compound  symmetry  theory  remark  energy of mixing from CuZr2Sb3 and LiZr2Sb3 in the P-4m2 structure [meV/atom]
Cu1 Li1 Sb6 Zr4  I-42m  DFT-PBEsol  doubtful  1.670